We ran derived from the RPA on the spins' coupling (on r2SCAN+U's orbitals) on FePdTeO₆ in P312 (remark: too small to rank the orders) and found that its EFM − E_AFM for the lowest antiparallel configuration (RPA) is 3 meV per magnetic atom.